Compound, Space group, System, Theory, Remark, Result
Cu₃Pt, Pm3̄m, uniaxially strained by +1.5% along [110], hybrid DFT (HSE06), doubtful, average Fermi velocity 8.299 10⁵ m/s
AgZnIn2, R-3m, +1.2% biaxial strain in the (0001) plane, DFT (PBEsol), doubtful, average Fermi velocity 9.584 10⁵ m/s
L12 Pd₃Fe, -, P = 5 GPa, DFT (PBEsol), doubtful, average Fermi velocity 2.748 10⁵ m/s
hcp Mg, P63/mmc, +1% biaxial strain in the (0001) plane, DFT-LDA, -, average Fermi velocity 10.39 10⁵ m/s
alpha-titanium, -, +2.25% shear deformation between [0001] and [112̄0], SG4, -, average Fermi velocity 2.588 10⁵ m/s; total energy per atom referenced to zero strain 1.230 meV atom⁻¹; shear stress τ 0.998 GPa
Al₂MnV, P4/mmm, -, DFT (PBEsol), doubtful, average Fermi velocity 2.850 10⁵ m/s
SnHf₂, I4/mmm, (001) in-plane biaxial strain of +1.5%, DFT (r2SCAN), -, average Fermi velocity 3.563 10⁵ m/s; total energy per atom referenced to zero strain 6.596 meV atom⁻¹; average in-plane stress (tensile positive) 3.161 GPa
TiPo, P6₃/mmc, -, DFT (PBEsol), -, average Fermi velocity 1.316 10⁵ m/s
TiNbMoCo, Imm2, -, hybrid DFT (HSE06), -, average Fermi velocity 4.442 10⁵ m/s
AuSbTe₂, Cmmm, -, vdW-DF3-opt1, doubtful, average Fermi velocity 8.783 10⁵ m/s
Pt₃Nb, I4/mmm, "biaxially strained by +2.4% in the (001) plane, cell otherwise fixed", vdW-DF3-opt1, -, average Fermi velocity 4.304 10⁵ m/s
GaFe₂Ti, Fm3̄m, (001) in-plane biaxial strain of -1.5%, DFT (PBEsol), -, average Fermi velocity 1.997 10⁵ m/s; spin polarization near the Fermi level -78.52 %; maximum local spin moment 0.572 μB; total energy per atom referenced to zero strain 5.922 meV atom⁻¹; average in-plane stress (tensile positive) -5.105 GPa